DFT results

Formula  Space group  Method  Result
AgI6LuRb2  #225  r²SCAN+rVV10  calculated direct band gap 2.83 eV; calculated band gap with SOC 2.46 eV
Rb2Cd2SbP  P-6m2  HSE06 hybrid DFT  calculated direct band gap 0.09 eV; calculated band gap with SOC 0.00 eV
Eu4FNa5O16Si4  #82  r2SCAN meta-GGA  calculated direct band gap 0.69 eV
C4H10SeSn  #14  HSE06 hybrid DFT  calculated direct band gap 4.11 eV; calculated band gap with SOC 4.11 eV; calculated spin-orbit-corrected direct band-gap energy 4.12 eV